Relaxed structures from a DFT study of the reaction Co(EtCp)2* → Co(cyclo[C(CHCH3)CHCHCHCH])(EtCp)* + H* on Si-terminated CoSi2(111) precovered with 4.0 CH3 per nm²

They can include metastable forms and reference structures, such as a clean host or a free molecule. Learned potentials proposed many of the starting structures, and made any amorphous part.

A slab (C6Co48H18Si96), relaxed in rev-vdW-DF2 with the first 72 atoms held:
168
Lattice="13.1029 0 0 -6.5515 11.3475 0 0 0 32.5" pbc="T T F"
Si 4.368 0 6
Si 10.919 0 6
Si 1.092 1.891 6
Si 7.643 1.891 6
Si -2.184 3.783 6
Si 4.368 3.783 6
Si 1.092 5.674 6
Si 7.643 5.674 6
Si -2.184 7.565 6
Si 4.368 7.565 6
Si -5.46 9.456 6
Si 1.092 9.456 6
Co 2.184 0 6.772
Co 8.735 0 6.772
Co -1.092 1.891 6.772
Co 5.46 1.891 6.772
Co 2.184 3.783 6.772
Co 8.735 3.783 6.772
Co -1.092 5.674 6.772
Co 5.459 5.674 6.772
Co -4.368 7.565 6.772
Co 2.184 7.565 6.772
Co -1.092 9.456 6.772
Co 5.459 9.456 6.772
Si 0 0 7.544
Si 6.551 0 7.544
Si 3.276 1.891 7.544
Si 9.827 1.891 7.544
Si 0 3.783 7.544
Si 6.551 3.783 7.544
Si -3.276 5.674 7.544
Si 3.276 5.674 7.544
Si 0 7.565 7.544
Si 6.551 7.565 7.544
Si -3.276 9.456 7.544
Si 3.276 9.456 7.544
Si 2.184 0 9.088
Si 8.735 0 9.088
Si -1.092 1.891 9.088
Si 5.46 1.891 9.088
Si 2.184 3.783 9.088
Si 8.735 3.783 9.088
Si -1.092 5.674 9.088
Si 5.459 5.674 9.088
Si -4.368 7.565 9.088
Si 2.184 7.565 9.088
Si -1.092 9.456 9.088
Si 5.459 9.456 9.088
Co 0 0 9.861
Co 6.551 0 9.861
Co 3.276 1.891 9.861
Co 9.827 1.891 9.861
Co 0 3.783 9.861
Co 6.551 3.783 9.861
Co -3.276 5.674 9.861
Co 3.276 5.674 9.861
Co 0 7.565 9.861
Co 6.551 7.565 9.861
Co -3.276 9.456 9.861
Co 3.276 9.456 9.861
Si 4.368 0 10.633
Si 10.919 0 10.633
Si 1.092 1.891 10.633
Si 7.643 1.891 10.633
Si -2.184 3.783 10.633
Si 4.368 3.783 10.633
Si 1.092 5.674 10.633
Si 7.643 5.674 10.633
Si -2.184 7.565 10.633
Si 4.368 7.565 10.633
Si -5.46 9.456 10.633
Si 1.092 9.456 10.633
Si 6.558 0.004 12.18
Si 3.266 1.899 12.181
Si 9.824 1.881 12.181
Si -0.005 3.787 12.162
Si 6.551 3.785 12.177
Si -3.267 5.685 12.18
Si 3.267 5.665 12.165
Si 0.001 7.559 12.166
Si 6.559 7.566 12.184
Si 3.279 9.447 12.161
Si -3.273 9.463 12.164
Si 6.546 11.339 12.165
Co 4.373 0.02 12.941
Co 7.64 1.896 12.947
Co 10.908 3.784 12.936
Co 7.658 5.675 12.932
Co 1.075 1.89 12.958
Co 4.367 3.78 12.953
Co 1.083 5.665 13.003
Co -2.181 7.579 12.97
Co 4.373 7.551 12.956
Co -5.45 9.457 12.97
Co 1.098 9.459 12.961
Co 4.362 11.328 12.968
Si 2.188 0.005 13.639
Si 11.998 1.889 13.632
Si 2.187 7.564 13.605
Si -1.09 9.47 13.637
Si 8.732 0.005 13.683
Si 5.462 1.899 13.709
Si 2.184 3.773 13.659
Si 8.735 3.783 13.701
Si -1.105 5.671 13.655
Si 5.469 5.667 13.666
Si -4.364 7.565 13.691
Si 5.462 9.446 13.65
Si 7.666 5.667 15.233
Si 4.373 0.02 15.26
Si 1.055 1.893 15.302
Si 7.636 1.91 15.251
Si 4.376 3.797 15.276
Si 10.907 3.788 15.253
Si 4.382 7.537 15.304
Si -2.179 7.599 15.316
Si -5.431 9.463 15.315
Si 1.113 9.46 15.308
Si 4.358 11.311 15.314
Si 1.08 5.657 15.384
Co 2.2 7.557 15.831
Co 2.194 0.02 15.89
Co 11.972 1.886 15.883
Co 2.188 3.761 15.915
Co -1.124 5.677 15.908
Co 5.501 5.656 15.944
Co 5.477 9.428 15.904
Co -1.078 9.493 15.887
Co 8.72 0.021 15.965
Co 5.467 1.911 16.03
Co 8.731 3.784 16.02
Co -4.36 7.556 15.98
Si 6.551 0.015 16.617
Si 3.274 1.891 16.59
Si 9.82 1.897 16.612
Si 9.821 5.671 16.625
Si 6.567 7.546 16.6
Si -0.001 0.006 16.677
Si -0.023 3.77 16.69
Si 6.567 3.792 16.676
Si 3.298 5.667 16.697
Si 0.009 7.582 16.669
Si 3.276 9.448 16.697
Si -3.262 9.479 16.705
C -0.003 0.006 18.585
C -0.121 3.763 18.591
C 3.378 5.557 18.597
C -0.022 7.623 18.577
C 3.309 9.459 18.6
C -3.218 9.568 18.605
H -1.17 3.631 18.898
H 3.907 4.629 18.865
H -0.951 7.162 18.945
H 0.023 8.663 18.933
H -2.686 10.479 18.923
H 12.156 0.424 18.964
H 0.834 0.613 18.961
H 0.481 2.939 19.002
H 0.25 4.712 19.002
H 2.374 5.53 19.044
H 3.937 6.409 19.01
H 0.834 7.07 18.99
H -2.703 8.687 19.014
H 3.951 8.651 18.982
H 2.291 9.331 18.996
H -4.242 9.59 19.003
H 6.659 10.325 18.96
H 3.702 10.423 18.954
